DFT results

We ran r2SCAN meta-GGA on an O atom (bonded to 1 In and 2 Ga; 3.84 Å from the defect) at interstitial H (charge -1; as a hydroxyl; nearest metals Zn at 2.2 Å, In at 2.4 Å, In at 2.6 Å, In at 2.8 Å and Ga at 3.3 Å) in amorphous multicomponent oxide with In, Ga and Zn cations in a mole ratio of 2:3:1 (remark: not checked against measurements; a learned potential made the glass; metals trap two of the electrons, and in HSE06 such forms are almost never as stable as charge +1; without the cell's charged background, about 0.2 eV higher per unit of positive charge; with the core hole its sign may differ) and found that its initial-state O 1s core-level binding energy shift relative to the O average in the defect-free film is 0.03 eV and its initial-state oxygen 1s core-electron binding energy minus that of the same atom without the defect is 0.53 eV.
When an O atom (neighbours Ga at 1.83 Å (which has 4 O), Zn at 2.07 Å (5 O), In at 2.20 Å (6 O), Ga at 2.32 Å (5 O); 2.97 Å from the defect) at interstitial H (charge -1; as H on metal; nearest metals Ga at 1.6 Å, Ga at 2.9 Å, In at 3.0 Å, Zn at 3.5 Å and Ga at 3.5 Å) in amorphous multicomponent oxide with In, Ga and Zn cations in a mole ratio of 3:2:1 is calculated with r2SCAN meta-GGA (remark: such values missed their lab check; a learned potential made the glass; usually not the lowest form at this charge), the oxygen-17 quadrupolar coupling C_Q is -2.56 MHz and the ηQ is 0.10.